First-principles data

| Formula | Functional | Remark | Reaction energy at infinite separation of the adsorbed species [eV] |
|---|---|---|---|
| elementary step Ru(cyclo[CH2CHCHCHCHCH])(C6H6)(ads) → Ru(C6H6)(ads) + cyclo[CH2CHCHCHCHCH](ads) on the Ru(0001) surface | optB88-vdW//rev-vdW-DF2 | this method puts whole depositions too far uphill | -0.67 |
| the reaction Mo((CH3)3CN)2(N(CH3)2)2* + O* → Mo(CH3C(CH2)(CH3)N)((CH3)3CN)(N(CH3)2)2* + OH* on Mo(321) | r2SCAN+rVV10//rev-vdW-DF2 | this method puts whole depositions too far uphill | -0.53 |